Sc2Ga3N5 [P3m1] by DFT-r2SCAN (remark: the magnetic order is undecided) -> max. atomic moment 0.25 μB, volume magnetization μ$_{0M}$ 0.01 T, spin polarization ratio at the Fermi energy (absolute value) 50 %, magnetic energy difference ΔE = E$_{other}$ − E$_{FM}$ (lowest-energy other order) 1 meV per magnetic atom
AsGaPoZn [P6$_3$mc, #186] by DFT-r2SCAN -> volume 26.9 Å^3/atom
Mn$_5$Sn [P$\bar{6}$2m, #189] by DFT-r2SCAN -> bulk modulus B$_0$ 75 GPa
CW$_9$ [P1, #1] by DFT-r2SCAN -> magnetic moment per atom 0.00 μ_B/atom
Cu$_2$F$_5$NO$_2$ [C2/c, #15] by r2SCAN+rVV10 -> heat of formation -1.29 eV/atom
(02$\bar{2}$1)-oriented FeNb$_2$ surface [P$\bar{3}$m1, #164] by DFT-r2SCAN -> surface energy σ 2.52 J/m²
CuNaNi$_3$O$_8$ [P2$_1$/m, #11] by r2SCAN+U -> theoretical density 3.98 g/cm3, energy relative to competing phases 79 meV per atom
O$_{23}$Pb$_8$Ti$_8$ [Pm, #6] by r2SCAN+U -> G 37 GPa, E 93 GPa